Simulation summary

Task: estimate the r²SCAN result for gold at the platinum position (Au_Pt) in L1₁-ordered PtCu (1 in 16).
Answer: unit-cell parameter a 2.731 Å, lattice constant c 12.71 Å, average distance from the dopant site to its 12 nearest neighbors 2.708 Å and relative change in volume per atom 0.506 %